DFT results

- TiTaN2 (titanium tantalum nitride) [P-3m1]: PET-OMAD-S (machine-learned potential) E_f -1.4 eV/atom
- GeO3Sn [R3m]: GGA-PBEsol E_f -1.4 eV/atom
- La-Cu-Zn-Ga compound LaCuZnGa2 [I-4m2]: GGA-PBEsol E_f -0.5 eV/atom
- Ca3MgF8 (calcium magnesium fluoride) [Immm]: TM E_f -3.8 eV/atom
- ZrNi2B2 [I4/mmm]: rMS-RPBEl E_f -0.7 eV/atom
- Cs4AuAgAs2 (cesium gold silver arsenide) [C2/m]: r²SCAN E_f -0.6 eV/atom
- Mg2AgSb (magnesium silver antimonide) [Fm-3m]: GGA-PBEsol E_f -0.1 eV/atom
- NiCu2Al [I4/mmm]: r²SCAN E_f -0.3 eV/atom
- Ba3Eu3Ca2Mg4 [I4/mmm]: r²SCAN (remark: not the ground state) E_f 0.0 eV/atom
- Al-Cu compound AlCu [I4_1/amd]: SG4 E_f -0.1 eV/atom [lab value: AlCu (C2/m): formation enthalpy -9.8 kcal/mol (298 K)]
- potassium azide [R-3m]: RPA@r²SCAN E_f 0.0 eV/atom [lab value: KN3 (I4/mcm): formation enthalpy -0.33 kcal/mol]
- Na2Li2CaP2 [R-3m]: r²SCAN+D3(BJ)-ATM E_f -0.8 eV/atom
- CdHg3SSe2Te [Cm]: LAK (remark: doubtful: it includes the strain energy of another functional's geometry) E_f -0.2 eV/atom
- Ca-Ga-Al compound CaGa3Al [I4mm]: r²SCAN E_f -0.4 eV/atom
- ordered Zr0.5Ti0.5Cl3 [Fm-3m]: r²SCAN (remark: not the ground state) E_f -1.9 eV/atom
- Sn3Sb2 (tin antimonide) [P-3m1]: OFR2 (remark: doubtful: it includes the strain energy of another functional's geometry) E_f 0.1 eV/atom